Calculated properties

Formula  System  Method  Remark  Result
Mg3 cluster on H-terminated Si(111) (one H per top Si atom)  energetically preferred flat adsorption geometry  r2SCAN+rVV10  -  shortest Mg-Mg distance in the cluster 3.09 Å; minimum distance to surface H atoms 2.54 Å; q_B(cluster) 0.48 e; cluster-projected net spin moment, Hirshfeld scheme 0.0 μB; cluster–support adhesion energy, E_adh (gas-phase cluster fixed in the adsorbed geometry as reference, positive for binding) 0.57 eV
Mg_6 cluster on the clean distorted cubic TaN(100) surface  energetically preferred flat adsorption geometry  DFT (PBEsol)  a soft, vacancy-free slab, unlike the real crystal  shortest Mg-Mg distance in the cluster 3.05 Å; minimum distance to surface N atoms 2.16 Å; cluster-projected net spin moment, Hirshfeld scheme 0.0 μB; cluster–support adhesion energy, E_adh (gas-phase cluster fixed in the adsorbed geometry as reference, positive for binding) 9.15 eV